Simulation summary

Calculations on orthorhombic DySBr (space group Pmmn) with rVV10 (remark: doubtful: the gap is so narrow that the bands may be crossed or inverted) yield a computed band gap of 0.14 eV.